{"compound": "wurtzite GaN", "space_group": "P63mc", "system": "strained +3% in shear between [0001] and [1-100]", "method": "M06-SX", "theoretical band gap [eV]": 3.51, "measured": "unstrained GaN (hexagonal, P63mc): band gap = 3.4 eV"}
{"compound": "Zn3Ge3P3Sb2As", "space_group": "Cm", "method": "MACE-MPA-0 (machine-learned potential)", "shear modulus (Hill average) [GPa]": 23.77, "Young's modulus (Hill average) [GPa]": 61.88, "highest zone-centre vibration of the computed cell [cm⁻¹]": 337.3, "energy of mixing from ZnGePAs and ZnGePSb in the R3m structure [meV/atom]": -0.947, "Poisson's ratio (Hill average)": 0.302, "longitudinal speed of sound in a polycrystal [km/s]": 4.190}